{"compound": "gaseous CrO", "system": "name: chromium monoxide", "method": "ωB97M-V without VV10//ωB97X-D3(BJ)", "remark": "not checked against measurements", "orientationally averaged static electronic polarizability [Å³]": 9.57}
{"compound": "gaseous Al2Cl6", "system": "name: aluminium trichloride dimer", "method": "ωB97M-V without VV10//ωB97X-D3(BJ)", "remark": "not checked against measurements", "orientationally averaged static electronic polarizability [Å³]": 18.2}